Simulation summary

Crystal, System, Method, Remark, Result
reaction Cu(cyclo[CCH2CH2CHCHCH2CH2CH])* → Cu* + cyclo[CCH2CH2CHCHCH2CH2CH]* on Al/Cu-terminated θ-CuAl2(101), -, rev-vdW-DF2, this method puts whole depositions too far uphill, reaction energy with each species adsorbed separately -0.12 eV
the reaction H2O* → OH* + H* on Ru(0001) precovered with 1.3 cod per nm², "1.59 nm² cell, cod: 1,5-cyclooctadiene", r2SCAN+rVV10//rev-vdW-DF2, not checked against measurements, reaction energy with each species adsorbed separately -0.57 eV
α-cristobalite SiO2(101) surface with a single-silanol density of 4.9 nm⁻², "reaction O-SiH2(NEt2)* + OH → O-SiH2(OH)* + NEt2 (ligand's substitution by a radical; following O-H* + SiH2(NEt2)2 → O-SiH2(NEt2)* + HNEt2; the grafted Si is bonded to one O of the surface), surface cell area 1.63 nm²", RPBE//r2SCAN+rVV10, not checked against measurements, "energy of the separated products relative to the separated reactants -1.90 eV; ΔE_rxn from the separated reactants to the separated products, at the most favourable site found -2.08 eV; reaction energy from separated reactants to adsorbed products, before desorption -1.90 eV; desorption energy of the gaseous product 0.00 eV"
"OH/H-terminated GaAs(110) (OH on every top Ga, H on every top As)", "etch step *Ga + *AsH + HF(g) + NH3(g) → *Ga-F + *AsH-H + NH3(g) (HF splitting its H-F bond over Ga and AsH, with NH3 as the proton's relay), surface unit cell of 1.35 nm²", ωB97M-V//r2SCAN+rVV10, "not checked against measurements; other bonds change too; the surface is metastable, as it has a lower form", "ΔE (separated reactants → separated products) 0.97 eV; reaction energy from the separated reactants to the adsorbed products, before desorption 0.32 eV"
elementary step HCOOH* → HCO* + OH* over Ir(111) at an (EtCp) precoverage of 1.9 per nm², 1.61 nm² surface supercell, rev-vdW-DF2, not checked against measurements, reaction energy with each species adsorbed separately 0.05 eV
CH3C(O)CHC(O)CH3(a) + O(a) → CH3C(O)CHC(CH2)O(a) + OH(a) on the Rh(100) slab, acac: acetylacetonate, optB88-vdW//rev-vdW-DF2, not checked against measurements, reaction energy with each species adsorbed separately -0.43 eV
elementary step Al(CH3)3* ⟶ Al(CH3)2* + CH3* on Al3Ti(110) (Al termination) precovered with 3.6 CH3CH(CH3)O/nm², 1.4 nm² surface supercell, rev-vdW-DF2, "this method puts whole depositions too far uphill; an adsorbed state may be short-lived; the layer rearranges into a higher form than its reference, and a lower one may exist", reaction energy with each species adsorbed separately -0.46 eV
the reaction CHC(O)CHC(O)O* + O* → CC(O)CHC(O)O* + OH* on Pt(111), -, rev-vdW-DF2, not checked against measurements, reaction energy with each species adsorbed separately 0.09 eV